{"formula": "SO3I2Cl", "sg": "P-1", "xc": "the Bethe-Salpeter equation (on r2SCAN's bands)", "BSE binding energy of the lowest singlet exciton [eV]": 1.346, "splitting between the lowest singlet and the first non-dark singlet [meV]": 856, "singlet–triplet energy gap ΔEST [meV]": 351.3}